According to PBE0-D3(BJ)/SMD//B3LYP-D4, the reaction CH3C(O)OOH + [SiH2(OH)(BH3)]⁻ = CH3COOH + [SiH2(OH)(OBH3)]⁻ (aqueous, as written) (undissociated molecules at 1 mol/L in pure water, no explicit solvent) (remark: checked against only a few measurements) has a reaction free energy at 25 °C of -458.5 kJ/mol.